Calculations on Sn substituting for Hf in Ti3HfCN3 (Pm-3m) (1 in 4) with r²SCAN+SOC yield a density of states N(E) averaged over approximately EF ± 0.4 eV of 0.379 states/eV per atom. With LDA, we obtain for rutile iridium oxide a density of states N(E) averaged over approximately EF ± 0.4 eV of 0.477 states/eV per atom. With SCAN, we obtain for Co2NiGa (P4/mmm) a density of states N(E) averaged over approximately EF ± 0.4 eV of 0.706 states/eV per atom, a spin polarisation of the electronic states near the Fermi level of -60.68 % and a maximum site-projected spin moment of 1.630 μ_B. With vdW-DF3-opt1, we obtain for a Ti-for-Mo substitution (8-fold site) in Ta4W2Mo3 (P-3m1) (1 in 12) a density of states N(E) averaged over approximately EF ± 0.4 eV of 0.684 states/eV per atom. With vdW-DF-cx, we obtain for a neutral Si monovacancy (4-fold site) in Ca2Cu4GaSi3 (P-4m2) (30-atom cell) a density of states N(E) averaged over approximately EF ± 0.4 eV of 0.421 states/eV per atom. Calculations on a Li-for-Ag substitution in Ca2AgAl7 (P-4m2) (1 in 4) with HSE06 yield a density of states N(E) averaged over approximately EF ± 0.4 eV of 0.209 states/eV per atom. Calculations on a neutral Si-on-C antisite (site 4 of 6) in Ge5Si3C6 (P1) (28-atom cell) with optPBE-vdW yield a density of states N(E) averaged over approximately EF ± 0.4 eV of 0.104 states/eV per atom. With HSE06, we obtain for Zr4ZnC2Bi (P-6m2) a density of states N(E) averaged over approximately EF ± 0.4 eV of 0.439 states/eV per atom. With TPSS, we obtain for Pd3Ni7 (P-6m2) a density of states N(E) averaged over approximately EF ± 0.4 eV of 1.600 states/eV per atom, a spin polarisation of the electronic states near the Fermi level of -61.11 % and a maximum site-projected spin moment of 0.769 μ_B. Calculations on a Ge-for-Bi substitution in Pd5BiSe (P4/mmm) (1 in 4) with HSE06 yield a density of states N(E) averaged over approximately EF ± 0.4 eV of 0.435 states/eV per atom. With PBEsol, we obtain for Lu5Ge3C (P63/mcm) a density of states N(E) averaged over approximately EF ± 0.4 eV of 0.525 states/eV per atom. Calculations on Sr2Ir3AuGa4 (C222) with r²SCAN+rVV10+SOC yield a density of states N(E) averaged over approximately EF ± 0.4 eV of 0.449 states/eV per atom. With HSE06, we obtain for a Nb-for-Zr substitution (site 3 of 3) in Hf2Zr6CN7 (P-1) (1 in 12) a density of states N(E) averaged over approximately EF ± 0.4 eV of 0.252 states/eV per atom. With PBEsol, we obtain for Cl substituting for Se (site 4 of 4) in Ta2CrSe4Te2 (P3m1) (25% Cl) (remark: not the ground state; doubtful) a density of states N(E) averaged over approximately EF ± 0.4 eV of 0.436 states/eV per atom. Calculations on a neutral In-on-Ba antisite defect in Ba2Pd3In (R-3m) (24-atom cell) with TM yield a density of states N(E) averaged over approximately EF ± 0.4 eV of 0.503 states/eV per atom. Calculations on a neutral Y monovacancy in La3YSb4 (Cmmm) (32-atom cell) with HISS yield a density of states N(E) averaged over approximately EF ± 0.4 eV of 0.323 states/eV per atom.